Calculated properties

Q: What does a mean-field microkinetic model on optB88-vdW//rev-vdW-DF2 (worse than guessing on published processes) give for thermal ALD of Ir on Ir(111) from Ir(acac)3, then AlH3(N(CH3)3) (doses: 10 Pa for 2 s then 100 Pa for 10 s, with 5 s purges, acac: acetylacetonate) (remark: this model missed its lab check; the model has no sink for the precursor's carbon, so any that stays limits growth; the cycles deposit an excess of the co-reactant's metal, with solid IrAl favoured; the co-reactant alone keeps depositing its own metal)?
A: The net Ir GPC at 300 °C is 0.00 atoms/nm².

Q: What does HSE give for an interstitial Ni atom in monoclinic hafnium oxide (charge +1, spin 1/2, about Ci symmetry, nucleus: O with 4 Hf at 2.14 to 2.28 Å, 2.68 Å from the atom with the most spin, mean of 2 alike)?
A: The ¹⁷O A-tensor eigenvalue of smallest magnitude is 3.04 MHz, the intermediate-magnitude principal value of the ¹⁷O hyperfine tensor is 3.76 MHz, the principal component of A(¹⁷O) with the largest absolute value is 3.82 MHz and the core-polarization contribution to the ¹⁷O isotropic hyperfine coupling constant is -0.18 MHz.

Q: What does RPBE ΔSCF on r²SCAN+rVV10 geometries give for a surface Si atom (bonded to 4 Ni and Si, and to C of the adsorbate; 0.1 Å below the adsorbate-free surface's top heavy atom) beside intact adsorbed W(CO)6 on pristine (010) facet of Pnma NiSi (smallest lattice constant b) (adsorbed at a surface density of 0.89 × 10¹⁴ per cm²) (remark: its lab check passed, but had no case like this; the thin slab distorts; the surface is metastable, as it has a lower form; a bond of the surface opens)?
A: The Si 2p3/2 XPS peak position on a Fermi-referenced binding-energy scale calibrated with one measured line is 99.47 eV and the E_B(Si 2p3/2) − E_B(substrate Si 2p3/2) is -0.21 eV.

Task: estimate the RPBE-D3//r²SCAN+rVV10 result for N2H4 on α-quartz SiO2(0001) with 9.7 geminal silanols per nm² (intact molecule, surface coverage 0.70 nm^-2) (remark: the same calculation in r2SCAN+rVV10 missed its lab check).
Answer: E_ad (negative values indicate attraction to the surface) -0.59 eV

Q: What does r²SCAN-D4//PBE0-D3(BJ) give for the gas-phase reaction SiMe3(tBu) → SiHMe3 + Me2C=CH2 (remark: not checked against measurements)?
A: The enthalpy change of the reaction at 298 K is 101.7 kJ/mol.

Q: What does HISS give for a Si dangling bond (backed by two Si and one Ge, a centre of the Pb family) near the interface of SiO2 layer on Si0.75Ge0.25(001) strained to match silicon in-plane (0.9 Å into the Si0.75Ge0.25 from interface 1, total charge 0, reaction: Si-H + HF → Si-F + H2) (remark: one path at one site in one model; not checked against measurements)?
A: The forward energy barrier is 1.76 eV.

Task: estimate the HSE result for an interstitial Cr atom in baddeleyite (zirconia) (at the lowest point of the migration energy curve) (remark: a rival form or path lies close; not checked against measurements).
Answer: relaxation volume for q = +3, E_F at the VBM 9.0 Å^3 and relaxation volume (charge state +3, electron reservoir at the CBM) 7.3 Å^3

Task: estimate the ωB97X-D3(BJ) result for gaseous GeCl3(NEt2) (name: trichloro(diethylamino)germane).
Answer: shortest center-to-ligand Ge-Cl distance 2.120 Å, longest Ge–Cl distance from the central atom to a ligand 2.139 Å, R_Ge–N 1.794 Å, smallest angle subtended at germanium by two bonded chlorine atoms 106 degrees, largest ∠Cl–Ge–Cl 109 degrees and smallest Cl–Ge–N valence angle 110 degrees

Q: What does r²SCAN+rVV10 give for Br adsorbed on a freestanding MoS2 monolayer (adsorbate surface density 0.72 × 10¹⁸ m⁻²)?
A: The shortest interfacial Br-S bond, adsorbate Br to substrate S is 2.59 Å.

Task: estimate the r²SCAN-D4//ωB97X-D3(BJ) result for the dipolar dissociation (DD) channel e⁻ + MoF2Cl3 → Cl⁻ + [MoF2Cl2]⁺ + e⁻ (gas phase) (remark: not checked against measurements).
Answer: thermodynamic threshold energy at 0 K 7.85 eV

Task: estimate the r²SCAN result for Ba-substituted polar orthorhombic Hf0.5Zr0.5O2 with Ba on 3.12% of cation sites and 1.56% of the O sites vacant to compensate it ((001) thin film under -2% epitaxial strain, equal biaxial, one Zr16Hf15BaO63 SQS supercell, single-domain, Cartesian 1 along the longest lattice vector of the polar cell, 3 along +P with fluorite as the zero of polarization) (remark: not checked against measurements; functionals disagree widely).
Answer: effective piezoelectric coefficient d33,f of a clamped film along the film normal -1.94 pm/V

Task: estimate the rev-vdW-DF2 result for the CH3CHCHC adsorbate on Rh(211).
Answer: nearest-neighbour C_ads–Rh_surf distance 2.00 Å, longest C-C bond length in the adsorbate 1.50 Å and longest C–H bond in the adsorbed species 1.11 Å

Q: What does ωB97M-V//ωB97X-D3(BJ) give for gaseous In(NiPr2) (name: (diisopropylamido)indium) (remark: not checked against measurements)?
A: The adiabatic electron affinity E_ea is 0.05 eV.

Q: What does B3LYP-D4/C-PCM with 12 explicit outer waters give for the aqueous species Zn(CH3O3S)(H2O)5⁺ (octahedral, singlet, ligand bound by 1 sulfuryl O; ligand, in any protonation state: methanesulfonate)?
A: The mean bond length from Zn to the ligand's sulfuryl O is 2.167 Å, the mean Zn–O(water) bond distance is 2.131 Å, the number of hydrogen bonds donated to outer-sphere water molecules is 8 and the number of hydrogen bonds donated to the solute by outer-shell water molecules is 6.

Task: estimate the RPBE//rev-vdW-DF2 result for CH3CH2CH2CH2 adsorbed on Si-terminated CoSi2(111) (remark: the same calculation in rev-vdW-DF2 missed its lab check).
Answer: formation energy referenced to gas-phase CH4 and H2 2.94 eV

Q: What does RPBE//rev-vdW-DF2 give for SiCl2OH(ads) → SiCl2(ads) + OH(ads) on Si-terminated t-MoSi2(112) (remark: not checked against measurements)?
A: The reaction energy E_rxn, non-interacting separate adsorbates is -0.31 eV.

Q: What does r²SCAN give for an O atom (bonded to 4 Zn; 3.76 Å from the defect) at interstitial H (charge -1; as a hydroxyl; nearest metals Zn at 2.2 Å, Zn at 2.3 Å, Zn at 2.4 Å, Zn at 2.6 Å and In at 2.8 Å) in amorphous InZnO_x (In/Zn = 1/3) (remark: not checked against measurements; a learned potential made the glass; it may ionize in a larger cell; metals trap two of the electrons, and in HSE06 such forms are almost never as stable as charge +1; without the cell's charged background, about 0.2 eV higher per unit of positive charge; with the core hole its sign may differ)?
A: The initial-state O 1s binding energy relative to the average for oxygen in the defect-free film is 0.09 eV and the O 1s binding energy shift in the initial-state approximation, relative to the same atom without the defect is -0.08 eV.

Q: What does HSE give for an O atom (bonded to 2 Ge at 1.74 to 1.75 Å with an angle of 129°; 4.6 Å into the amorphous GeO2 from the interface) in a stack of GeO2/Ge(111) interface (remark: one small model of the interface)?
A: The net charge on O from ground-state IAO population analysis is -0.84 e.

Task: estimate the r²SCAN (VASP) result for interstitial He at the intrinsic stacking fault on (111) in aluminum antimonide (AlSb) (F-43m) (charge state 0).
Answer: helium Bader net charge at the most energetically favourable site within the fault -0.1 e, minimum He–Al separation for the most stable site within the fault 2.814 Å, helium Bader net charge away from the fault (bulk-like site) -0.1 e, d_min(He–Al) far from the fault 2.715 Å and relaxation volume at a bulk-like site far from the fault plane 3.5 Å^3

Task: estimate the ωB97M-V//ωB97X-D3(BJ) result for gaseous SnF3(NH2) (name: amidotrifluorotin) (remark: not checked against measurements).
Answer: IE_v 11.55 eV, adiabatic ionization energy (AIE) 10.49 eV, vertical electron affinity 0.60 eV, adiabatic electron affinity E_ea 1.76 eV and anion vertical detachment energy 3.35 eV

Task: estimate the ωB97M(2)//PBE0-D3(BJ) result for the gas-phase reaction ZnMe(NCO) → ZnMe + NCO (remark: not checked against measurements).
Answer: bond dissociation enthalpy (BDE) at 298 K 454.3 kJ/mol

Q: What does RPBE + a wind-force scattering model give for the jump of one host Al atom into a neighboring Al vacancy in intermetallic Al5W (P6_322) (2b-to-6g migration on the aluminum sublattice over 2.75 Å, displacement (0.34, 0.34, 0.25) in units of the lattice vectors) (remark: the same calculation in r2SCAN missed its lab check; the calculated sign isn't robust; its sign is often wrong in transition metals)?
A: The electron-wind parameter K = ρZ_wind for I ∥ jump vector, counted negative when the wind drives the atom along the electron flow is -17 μΩ-cm.

Q: What does PBE0-D3(BJ)/SMD//B3LYP-D4 give for the aqueous cleavage of the Si-N bond of Si(OH)3-NHSi(CH3)3 (a cluster model of SiCN) by OH⁻ (3 further explicit waters, etchant at 1 mol/L, associative path) (remark: this method missed its lab check)?
A: The G_rel of the product complex (25 °C, reference: infinitely separated reactants) is -39.9 kJ/mol.

Q: What does HSE give for a Pt/a-ZrO2/Pt metal–insulator–metal (MIM) stack with (111) electrode faces (interface ID: 2) (remark: one small model of the interface; run without spin; this method failed its lab check on electron barriers)?
A: The energy separation of the Fermi level above the oxide valence band maximum is 1.92 eV.

Task: estimate the PBEsol ΔSCF on HSE06 geometries result for an O atom (bonded to 2 Si at 1.62 to 1.64 Å with an angle of 145°; 3.4 Å from the defect's centre; 1.4 Å into the amorphous SiO2 from the interface) at a Si dangling bond (backed by three Si, a model of the Pb1 centre) (charge 0; spin moment 1 μB; 1.1 Å into the Si from the interface) in a stack of SiO2 on Si(001) (model 2) (remark: atoms' shifts narrowly missed their lab check; one small model of the interface).
Answer: O 1s binding-energy shift excluding final-state screening, vs. the same atom with no defect -0.03 eV and final-state component of the O 1s CLS vs. the same atom in the defect-free cell -0.02 eV

Q: What does GGA-PBEsol give for vacancy-assisted diffusion of substitutional Sn on Si sites in 4H-silicon carbide (path: the lowest for long-range travel within one plane, charge -2) (remark: a rival form or path lies close; the supercell may bias an open shell's anisotropy; not checked against measurements)?
A: The lowest eigenvalue of the saddle-point elastic dipole tensor relative to the orientation-averaged ground state (positive for lattice expansion) is -15.5 eV, the intermediate principal component of the activation elastic dipole, saddle point minus orientation-averaged ground state (positive if it expands the crystal) is -3.4 eV and the largest principal value of the saddle-point elastic dipole tensor relative to the orientationally averaged ground-state dipole tensor (positive for lattice expansion) is 12.3 eV.

Q: What does r²SCAN+rVV10 give for vacancy-compensated Mn-doped HfO2 (monoclinic, P21/c) with 9.38% Mn on cation sites and 4.69% vacancies on O sites (stress-free, Hf29Mn3O61 SQS supercell, one configuration) (remark: not checked against measurements)?
A: The smallest of the three pseudocubic lattice parameters is 5.117 Å, the intermediate edge length of the pseudocubic cell is 5.132 Å and the max(a_pc, b_pc, c_pc) is 5.283 Å.

Q: What does scalar-relativistic CCSD(T) give for an isolated Ni⁰–Y⁰ atom pair (vs. E_cm, classical scattering on the repulsive part of V(r), lowest state found) (remark: not checked against measurements; less sure, as one determinant describes the pair poorly)?
A: The cross section for momentum transfer at an energy of 100 eV is 3.66 Å², the cross section for momentum transfer at an energy of 300 eV is 2.36 Å², the cross section for momentum transfer at an energy of 1000 eV is 1.36 Å² and the cross section for momentum transfer at an energy of 3000 eV is 0.714 Å².

Q: What does r²SCAN+rVV10 give for the reaction O-H* + In(acac)3 → O-In(acac)2* + Hacac (first ligand exchange) on amorphous InGaZnO4 with 6.9 OH per nm² (1.16 nm² cell) (remark: crowded by its periodic images; one patch of a glass that a learned potential made)?
A: The d(H–O) at the TS (bond formed) is 1.05 Å, the d(In–O) at the TS (bond formed) is 2.10 Å, the transition-state interatomic distance of the O–H bond broken in the reaction is 1.49 Å, the TS bond length of the shorter of the two In–O bonds that are cleaved is 2.67 Å, the R(In-O) in the transition-state geometry, longer of the two bonds broken is 3.33 Å and the lower-bound estimate of the transition structure's imaginary frequency is 43 cm^-1.

Task: estimate the optB88-vdW//rev-vdW-DF2 result for the reaction Ru(dmbd)(CO)* → Ru(dmbd)* + CO* on Ru(10-11) (dmbd: 2,3-dimethylbutadiene) (remark: the same calculation in rev-vdW-DF2 missed its lab check).
Answer: activation energy (E_a) relative to the adsorbed reactant state 0.17 eV

Q: What does one-shot HSE06 on r²SCAN+rVV10 orbitals and geometries give for a (10-10)-cut slab of B4 (wurtzite, P63mc) AlN with 6 cationic layers and vacuum on both sides (2×1 supercell, 2 H2O adsorbed on each surface per 31 Å² cell) (remark: not checked against measurements)?
A: The E_rel (refs. bulk P63mc WZ and free H2O, 0 K) is -136.9 meV per cation.

Task: estimate the r²SCAN ΔSCF on r²SCAN+rVV10 geometries result for a Hf atom (in Cl3Hf; bonded to 3 Cl, and to 3 O of the surface) of the adsorbed product of the step O-H* + HfCl4 → O-HfCl3* + HCl on hydroxylated (111) surface of MgO with a bridging OH coverage of 13.1 nm⁻² (adsorbed at a surface density of 1.09 × 10¹⁴ per cm²) (remark: not checked against measurements; the product may have lower forms; less sure for a transition metal in a compound).
Answer: E_B(Hf 4f7/2) − E_B(Hf 4f7/2 of Hf bonded to 4 Cl in gas-phase HfCl4) -4.84 eV, Hf 4f7/2 CLS in the initial-state approximation, relative to Hf bonded to 4 Cl in an isolated HfCl4 molecule -3.98 eV and Hf 4f7/2 BE shift due to final-state effects, referenced to Hf with 4 bonded Cl neighbors in HfCl4 vapor -0.86 eV